1. decomposition of surface-bound CH$_3$CH$_2$OH to surface-bound CH$_2$CH$_2$OH and H on Ir(111) with 2.9 coadsorbed CH$_2$CHCH$_2$ per nm², surface cell area 1.03 nm²: optB88-vdW//rev-vdW-DF2 (remark: the same calculation in rev-vdW-DF2 missed its lab check on clean surfaces' barriers; it binds differently on the clean surface) change in transition-state energy from the clean surface, with both energies relative to the gas 0.50 eV